Calculated properties

α-cristobalite SiO2(101) surface with 4.9 single silanol groups per nm², band of the symmetric Hf-C stretch of CH bonded to two C and Hf (mixed with the skeletal bend at Hf bonded to five C and three O; one mode per cell) at the reacting site after the step O-Hf(C5H5)(NMe2)(OH)* + H2O → O-Hf(C5H5)(OH)2* + HNMe2 (earlier: HfCp(NMe2)3 binds at O-H and loses NMe2 as HNMe2, then H2O replaces the grafted group's NMe2 with OH, releasing HNMe2), simulation cell of 1.6 nm² by rev-vdW-DF2 (remark: such values missed their lab check in r2SCAN+rVV10; the product may have lower forms; less sure, as it couples to atoms that were held) => harmonic normal-mode frequency 294 1/cm
H/Si(001)-(2×1) (fully covered apart from the reacting sites), band of the bend of SiH bonded to three Si (the lower in wavenumber of 2 such; one mode per cell) at the reacting site after the step BH3(g) → BH2* + H* (at neighbouring atoms of two dimers in one row (bare Si and bare Si)), simulation cell of 2.4 nm² by rev-vdW-DF2 (remark: the product may have lower forms) => harmonic normal-mode frequency 577 1/cm
4H-silicon carbide, substitutional As on the Si site neighboring substitutional P on the Si site, 4H polytype, charge 0, Cs symmetry, local vibrational mode: the 2nd highest of 2, mostly of atoms other than the defect's P, in a phonon gap by HSE06 at r²SCAN's lattice (remark: its lab check passed, but had no case like this; the structure may be metastable in r2SCAN) => mode frequency (harmonic) 670 1/cm
amorphous Al2O3 surface model (OH coverage = 7.2 nm⁻²), band of the bend of OH bonded to Al (mixed with the antisymmetric Al-O stretch of OH bonded to three Al; the lower in wavenumber of 2 such; one mode per cell) at the reacting site before the step O-H* + HfCl4 → O-HfCl3* + HCl, simulation cell of 1.1 nm² by GGA-PBEsol (remark: such values missed their lab check in r2SCAN+rVV10; one small patch, and a learned potential made the glass; other bonds also changed, which the equation doesn't show; less sure, as it couples to atoms that were held) => harmonic normal-mode frequency 651 1/cm
bare Ru(0001), band of the up-and-down vibration of H bonded to three Ru (one mode per cell) at the reacting site after the step Et* → CH2=CH2* + H* (earlier: Et is adsorbed alone), 1.0 nm² cell by GGA-PBEsol (remark: such values missed their lab check in r2SCAN+rVV10; the product may have lower forms) => harmonic normal-mode frequency 1120 1/cm